Q: What does one-shot HSE06 on r²SCAN+rVV10 orbitals and geometries give for a t-Hf0.5Zr0.5O2 (001) slab in vacuum (P42/nmc, 6 cation layers) (indexed on a 3.6 × 3.6 × 5.2 Å cell, Hf and Zr in alternate planes, with 2 HCl taken up on each face per 26 Å² cell) (remark: not checked against measurements; the bare film is only metastable)?
A: The energy change from the bare film (per HCl taken up, negative if favorable) is -1.099 eV.

Q: What does r²SCAN on r²SCAN+rVV10 geometries give for a free-standing (001) film of 6 cation layers cut from tetragonal (P42/nmc) HfO2 (indexed on a 3.6 × 3.6 × 5.2 Å cell, with 1 HF taken up on each face per 25 Å² cell) (remark: not checked against measurements; the film left that phase as it relaxed, and what it became depends on the search; the bare film is only metastable)?
A: The energy change from the bare film (per HF taken up, negative if favorable) is -2.788 eV.

Task: estimate the LDA on r²SCAN+rVV10 geometries result for a Pca2_1 ZrO2 (011) slab in vacuum (8 cation layers) (polar axis c, at -3% biaxial strain, with 1 × (OH⁻ added on the positive face and H⁺ added on the negative face) per 36 Å² cell) (remark: not checked against measurements; the bare film is only metastable; it may have no barrier to the lower form; only metastable).
Answer: energy change from the bare film (per pair of charges put on the faces, taking up H2O, negative if favorable) -4.508 eV